Computed values

We ran r2SCAN on Li1 Rh1 Si1 Ti1 (F-43m, No. 216) and found that its computed E_gap is 1.25 eV.
When MgBe5S2Te4 (P3m1) (+3% uniaxial strain along [0001], other dimensions held) is calculated with r²SCAN+SOC, the elastic strain energy is 8.195 meV atom⁻¹ and the applied uniaxial stress (σ > 0 for tension) is 3.981 GPa.
When ordered Ga0.25Al0.75P0.25Sb0.75 (Cm, No. 8) is calculated with rSCAN, the computed E_gap is 0.79 eV.
When Cs2Hg2Br2I3Cl (Pm) is calculated with r2SCAN, the density is 4.542 g/cm3, the mean nearest-neighbor separation is 2.820 angstrom, the lattice parameter along the a axis is 8.074 angstrom, the lattice parameter b is 6.779 angstrom, the cell parameter along the c axis is 8.754 angstrom and the conventional unit-cell parameter β is 108.5 °.
We ran PET-OMat-S (machine-learned potential) on Cs2 Te5 (C2/m, No. 12) and found that its lowest optical-branch frequency at the BZ center (negative for an imaginary mode) is 20.25 cm^-1, its lattice thermal conductivity at 300 K, averaged over x, y and z is 0.281 W/(m·K) and its average lattice thermal conductivity of the isotopically pure crystal at 300 K is 0.282 W/(m·K).
When Au1 Cu4 In3 (Pmm2, No. 25) is calculated with optB86b-vdW, the mean density of states in a window of roughly ±0.4 eV centred on EF is 0.400 states/eV per atom.
When Mo1 Ta1 W2 (C2/m, No. 12) is calculated with r2SCAN, the lattice parameter along the a axis is 5.506 angstrom, the lattice parameter b is 9.039 angstrom, the cell parameter along the c axis is 2.771 angstrom, the density is 16.47 g/cm3, the mean nearest-neighbor separation is 2.753 angstrom and the conventional unit-cell parameter β is 109.5 °.
When Hg7Se4Te3 (R3m) is calculated with r2SCAN, the formation enthalpy is -0.08 eV/atom.
When Lu2C3N6 (R-3c) (+1.6% uniaxial strain along [1-100], other dimensions held) is calculated with PBEsol, the computed E_gap is 3.94 eV.
We ran r²SCAN+rVV10 on AgPd (P4/mmm) (3 + 3 superlattice) and found that its volume is 15.7 Å3/atom.
When Cu4 Ru1 Ti1 (F-43m, No. 216) (lattice parameters set to TiAgCu4 values) is calculated with r²SCAN-L, the computed E_gap is 0.00 eV.
We ran r2SCAN on InAl4P5 (I-4) and found that its lowest optical-branch frequency at the BZ center (negative for an imaginary mode) is 115.3 cm^-1.